Simulation summary

## Pt6AuAl [P4/mmm]
r2SCAN meta-GGA results
reflectance (450 nm): 61 %
reflectance (550 nm): 65 %
reflectance (633 nm): 66 %
reflectance (650 nm): 66 %

## Fe3Co2Ir [Cmmm]
r2SCAN meta-GGA results
sizes of spin moments (with spin-orbit coupling, Fe): 3.18 μB
sizes of spin moments (with spin-orbit coupling, Co): 2.01 μB
sizes of spin moments (with spin-orbit coupling, Ir): 0.86 μB
net spin moment (with spin-orbit coupling): 13.92 μB per formula unit